Formula	Space group	System	Functional	Remark	Result
LaFeSi₂	Cmcm, orthorhombic	(001) slab, 6.0 Å film	hybrid DFT (HSE06)	-	electronic DOS in a window of about ±0.2 eV centered on the Fermi energy 0.232 states/eV per atom; spin polarisation near the Fermi level 29.86 %; max. atomic spin moment m_s 2.789 μ_B
VPt₇	I4/mmm, tetragonal	(100) slab, 3.9 Å film	hybrid DFT (HSE06)	-	electronic DOS in a window of about ±0.2 eV centered on the Fermi energy 0.573 states/eV per atom; spin polarisation near the Fermi level -29.96 %; max. atomic spin moment m_s 1.609 μ_B
YbAg2Si2	I4/mmm	-	DFT (r2SCAN)	doubtful	electronic DOS in a window of about ±0.2 eV centered on the Fermi energy 1.180 states/eV per atom
MnB	Cmcm	(100) surface, 7.3 Å film	hybrid DFT (HSE06)	-	electronic DOS in a window of about ±0.2 eV centered on the Fermi energy 0.324 states/eV per atom; spin polarisation near the Fermi level 8.56 %; max. atomic spin moment m_s 3.794 μ_B